Simulation summary

Crystal, Symmetry, System, Functional, Walk-off angle along the optimal phase-matching direction at 1064 nm [deg], Birefringence Δn at 1064 nm, Shortest phase-matching SHG output wavelength [nm]
AgBeAlO3, No. 160, wavelength: 1064, "crystal optics for second-harmonic generation (r2SCAN's bands, shifted to HSE06's gap)", 4.4, 0.133, 399
CaPbTi2O6, No. 25, wavelength: 1064, "crystal optics for second-harmonic generation (r2SCAN's bands, shifted to HSE06's gap)", 0.4, 0.071, 478
strontium tellurite, No. 1, wavelength: 1064, "crystal optics for second-harmonic generation (r2SCAN's bands, shifted to HSE06's gap)", 1.0, 0.060, 428
LiAlSi2S6, No. 43, wavelength: 1064, "crystal optics for second-harmonic generation (r2SCAN's bands, shifted to HSE06's gap)", 2.8, 0.123, 371